| formula | space group | case | method | formation energy E_f [eV] |
|---|---|---|---|---|
| CsHgRbTe | F-43m, No. 216 | neutral antisite Rb on the Cs sublattice, 32-atom supercell, referenced to the pure elements | GGA-PBEsol | 0.1 |